We ran r²SCAN on Mn5AuS8 [F-43m] and found that its volume per atom is 18.7 Å³/atom.
We ran r²SCAN on Na5(CN2)3 [Im-3m] and found that its volume per atom is 13.1 Å³/atom.
We ran r2SCAN+U on Ca8Mn5Ti3O24 [P4/mmm] and found that its volume per atom is 10.8 Å³/atom.
When CaCu6Sn6 [Immm] is calculated with r²SCAN, the volume per atom is 18.4 Å³/atom.
When Rb2NaInCl6 [P2_1/c] is calculated with r2SCAN+rVV10, the volume per atom is 27.5 Å³/atom.
When CsLiCaCl4 [P21/m] is calculated with r2SCAN+rVV10, the volume per atom is 27.2 Å³/atom.
When Na3TcCl7 [Cm] is calculated with r2SCAN+rVV10, the volume per atom is 27.2 Å³/atom.
When Pu2Ir5B4 [Fmmm] is calculated with r²SCAN, the volume per atom is 14.0 Å³/atom.
When Sr2CaZn2 [P4/mbm] is calculated with r²SCAN, the volume per atom is 33.3 Å³/atom.
When Pu7O12 [R-3] is calculated with r²SCAN, the volume per atom is 15.1 Å³/atom.
When NaHgBF4 [C2/m] is calculated with r²SCAN, the volume per atom is 15.7 Å³/atom.
When Sr3YMn2O8 [Amm2] is calculated with r2SCAN+U, the volume per atom is 12.8 Å³/atom.